vertical magnesium chloride/molybdenum ditelluride heterostructure of monolayers
functional: r²SCAN+rVV10 with HSE06 band edges
conduction-band edge of MgCl2 above that of MoTe2: 1.89 eV